First-principles data

| Formula | System | Theory | Remark | E_seg at the most stable segregation site, relative to a substitutional site in bulk RhAl (negative if bound) [eV] |
|---|---|---|---|---|
| Sn→Rh substitution (Sn in place of Rh) at the Σ3 (111)[1-10] symmetric tilt GB in CsCl-structure RhAl | one solute atom per 0.61 nm² | DFT (r2SCAN) | not checked against measurements; the solute relaxes over 1 Å off that site | -2.46 |